Simulation summary

| Compound | Symmetry | Theory | Remark | Magnetization M [μB per atom] |
|---|---|---|---|---|
| monoclinic KBa7V4O16TeI | Cm | DFT (r2SCAN) | - | 0.00 |
| monoclinic Pb2YTaO6 | C2/c | DFT (r2SCAN) | - | 0.00 |
| orthorhombic Zr3NiSi3 | Cmcm | DFT (r2SCAN) | - | 0.00 |
| orthorhombic Ni2RhO4 | Imma | DFT (r2SCAN) | - | 0.14 |
| monoclinic PdPtAs4 | P21/c | r2SCAN+rVV10 | - | 0.00 |
| monoclinic magnesium gallium selenide (MgGa2Se4) | P2/m | r2SCAN+rVV10 | - | 0.00 |
| orthorhombic TiNiPd2 | Cmcm | DFT (r2SCAN) | - | 0.00 |
| monoclinic Sr2ZrTi2O8 | C2 | DFT (r2SCAN) | - | 0.00 |
| monoclinic Hg2ZnTe3 | Cc | r2SCAN+rVV10 | - | 0.00 |
| Zn2SnSiAs4 | I-4 | r2SCAN+rVV10 | - | 0.00 |
| PbHfS3 | Pnma | HSEsol | - | 0.00 |
| LuV2O6 | P-1 | hybrid DFT (HSE06) | - | 0.00 |
| hexagonal tungsten dinitride (WN2) | P6422 | hybrid DFT (HSE06) | - | 0.00 |
| monoclinic AgCoP2S6 | C2 | r2SCAN+rVV10 | - | 0.00 |
| hexagonal calcium monotelluride (CaTe) | P63/mmc | HSE06+D3 | - | 0.00 |
| ZnZrSe3 | P-3m1 | DFT (r2SCAN) | - | 0.00 |
| BaPaW2N6 | P4/mmm | DFT (r2SCAN) | - | 0.00 |
| orthorhombic yttrium hydride oxide (YHO) | Pnma | DFT (r2SCAN) | - | 0.00 |
| orthorhombic YPdGa | Pnma | DFT (r2SCAN) | - | 0.00 |
| orthorhombic ZrSn2 | Fddd | DFT (r2SCAN) | - | 0.00 |
| orthorhombic Na2Ti5O10 | Cmcm | DFT (r2SCAN) | the magnetic order is undecided | 0.00 |
| AlSi4C4N | Pmn21 | DFT (r2SCAN) | - | 0.00 |
| HfZr4N4 | I4/m | DFT (r2SCAN) | - | 0.00 |
| Fe15In(CO3)16 | P-1 | r2SCAN+U | - | 0.04 |